Simulation summary

At the r2SCAN+rVV10 level, MgSnN2 (magnesium tin nitride) (Pna21) shows a formation energy of -0.6 eV per atom.
According to r²SCAN, ThTiN2 (Pmmn) has a volume of 13 Å³ per atom.